Computed values

## AgCuHgGeSe4 (I-4, no. 82)
r2SCAN+rVV10 results
vibrational free energy F_vib at T = 50 K: 23 meV/atom
vibrational free energy F_vib at T = 100 K: 15 meV/atom
vibrational free energy F_vib at T = 200 K: -13 meV/atom
vibrational free energy F_vib at T = 298 K: -52 meV/atom
vibrational free energy F_vib at T = 600 K: -215 meV/atom
vibrational free energy F_vib at T = 1000 K: -491 meV/atom

## Cu7Ag (P4/mmm, no. 123)
r²SCAN results
linear strain along a (%) per 1% increase in volume: 0.33
percent change in lattice parameter c per 1% change in volume: 0.35

## MgGaAlO4 (P4122, no. 91)
HSE06 results
ion-clamped dielectric constant: 3.10
optical index n: 1.76
birefringence Δn: 0.000
sub-bandgap reflectance: 0.076
electronic contribution to the polarizability: 6.81 Å³ per formula unit

## Hf2N2Se (P-3m1), at 600 K
r²SCAN results
cutoff frequency for 50% of the phonon heat transport in 100 nm grains: 106 cm^-1
cutoff frequency for 90% of the phonon heat transport in 100 nm grains: 201 cm^-1

## BaMg5Sb4 (P-3m1, no. 164)
HSE06 results
ion-clamped dielectric constant: 10.0
optical index n: 3.17
birefringence Δn: 0.107
sub-bandgap reflectance: 0.270
electronic contribution to the polarizability: 51.9 Å³ per formula unit

## BeZnSi2P4 (I-4, no. 82)
r²SCAN results
ion-clamped dielectric constant: 9.13
ionic dielectric constant ε_ion: 1.44
optical index n: 3.02
birefringence Δn: 0.030
sub-bandgap reflectance: 0.253
electronic contribution to the polarizability: 24.8 Å³ per formula unit

## TiFeP (Pnma)
r²SCAN results
root-mean-square displacement of Ti along one axis at 298 K: 0.062 Å
root-mean-square displacement of Fe along one axis at 298 K: 0.067 Å
root-mean-square displacement of P along one axis at 298 K: 0.062 Å

## ScIn2AlO6 (R3, no. 146)
r²SCAN results
frequency of the strongest IR mode: 417 cm^-1
integrated intensity of the strongest infrared absorption band: 2283 km/mol
ΣI_IR: 8647 km/mol
maximum polar-mode LO frequency ωLO: 706 cm^-1

## ScZnGe (P63/mmc, no. 194)
r²SCAN results
ħΩ_p: 2.5 eV
⟨v_F²⟩^(1/2): 0.50 ×10⁶ m/s
ω_log: 18 meV
Allen–Dynes root-mean-square phonon frequency ω2: 21 meV
product λ⟨ω²⟩ of electron-phonon coupling strength and mean-square phonon energy: 72 meV²
median phonon energy weighted by α²F(ω)/ω: 19 meV

## 4H-Ge (P63/mmc), holes
r2SCAN + spin-orbit coupling results
remark: The undoped crystal's own electrons and holes change the coefficient by 10 μV/K or more up to 10¹⁸ per cm³ at 300 K, up to 10¹⁹ at 600 K and up to 10²⁰ at 900 K, and the second set's often at heavier doping and lower temperature too. Those values, of which some even have their sign reversed, hang on the gap, and on giving electrons and holes the same relaxation time. r2SCAN usually makes a gap too narrow. HSE06 gives these bands a gap of 0.53 eV
maximum S²σ/τ at 300 K: 3.5 ×10¹⁰ W/(m K² s)
maximum S²σ/τ at 600 K: 12 ×10¹⁰ W/(m K² s)
maximum S²σ/τ at 900 K: 24 ×10¹⁰ W/(m K² s)

## antiperovskite Sr3SbN (Pm-3m), electrons
r2SCAN + spin-orbit coupling results
remark: The undoped crystal's own electrons and holes change the coefficient by 10 μV/K or more up to 10¹⁸ per cm³ at 600 K and up to 10¹⁹ at 900 K, and the second set's often at heavier doping and lower temperature too. Those values hang on the gap, and on giving electrons and holes the same relaxation time. r2SCAN usually makes a gap too narrow. HSE06 gives these bands a gap of 0.86 eV
S (600 K, doping 1e+18 cm⁻³): -448 μV/K
S (600 K, doping 1e+19 cm⁻³): -303 μV/K
S (600 K, doping 1e+20 cm⁻³): -132 μV/K

## α-CoSO4
r2SCAN+U and HSE06 results
maximum polar-mode LO frequency ωLO: 1254 cm^-1

## NaLuS2 (R-3m, no. 166)
r²SCAN results
calculated smallest direct band-gap energy Eg,dir: 3.67 eV

## InGeS3 (P-31m)
r²SCAN results
mean optical dielectric constant: 6.60
average static dielectric constant: 11.8
mean polar phonon frequency: 31 meV
⟨ħω_ph⟩: 26 meV

## Zr2SeS3 (Pmn21), holes
HSE06 + spin-orbit coupling results
maximum PF/τ at 300 K with a Seebeck coefficient of at least 100 μV/K in magnitude: 10 ×10¹⁰ W/(m K² s)

## D022 NbAl3
r²SCAN results
√⟨u_c²⟩ of Nb at 298 K: 0.051 Å
u_rms of Nb perpendicular to c at 298 K: 0.051 Å
√⟨u_c²⟩ of Al at 298 K: 0.078 Å
u_rms of Al perpendicular to c at 298 K: 0.068 Å